DFT results

Compound	Symmetry	Functional	DOS near E_F (about ±0.2 eV) [states/eV per atom]
RbAu5	P6/mmm	revPBE	0.205